With r2SCAN, we obtain for interstitial hydrogen near the Si₃N₄/Si(001) heterointerface (on the a-Si₃N₄ side, 0.4 Å from interface 1, bonds: 1 N at charge +1, 1 Si at charge -1) (remark: one site in one model; one charge is only metastable; its rebonding leaves an atom further out short of a bond; its depth differs with its charge; the same calculation in HSE06 missed its lab check) an energy of the +1/0 charge transition level above the valence-band maximum of silicon of 1.26 eV.
Calculations on interstitial O near the interfaces of the HfO₂/SiO₂ stack on Si(110) (depth 0.4 Å in Si at interface 1 (top (110) Si face against SiO₂), bonded to 2 Si in charge state 0 and to 2 Si in charge state -2) with r2SCAN (remark: one site in one model; one charge is only metastable; its depth differs with its charge; the same calculation in HSE06 missed its lab check) yield an energy of the 0/-2 charge transition level above the valence-band maximum of silicon of 1.58 eV.
With HSE06, we obtain for an oxygen vacancy with F added, close to the interface between SiO₂ and Si(001) (model 2) (located in Si, interface 1 at a distance of 0.8 Å) (remark: one site in one model; a metastable level; the passivant doesn't stay bonded at the defect; this method missed its lab check) an energy of the +1/0 charge transition level above the valence-band maximum of silicon of 0.79 eV and an energy of the 0/-1 charge transition level above the valence-band maximum of silicon of 0.70 eV.
Calculations on a silicon vacancy close to the Si(001)/HfO₂ interface (1.6 Å into the Si from interface 2, the lower (001) face of Si against HfO2, at a site bonded to 4 Si) with TASK (remark: one site in one model; the defect moves or rebonds away from this site; includes a wider rearrangement of the stack; not converged with the cell's size; a charge may be bound only by the small cell; the same calculation in HSE06 missed its lab check) yield an energy of the +1/-1 charge transition level above the valence-band maximum of silicon of 0.45 eV.
Calculations on a V_O–2H complex near the Si₄O₅N₂/Si(001) interface (distance from interface 1 into the amorphous Si₄O₅N₂: 1.5 Å) with r2SCAN (remark: one site in one model; one charge is only metastable; the passivant doesn't stay bonded at the defect; the same calculation in HSE06 missed its lab check) yield an energy of the +2/0 charge transition level above the valence-band maximum of silicon of -0.55 eV.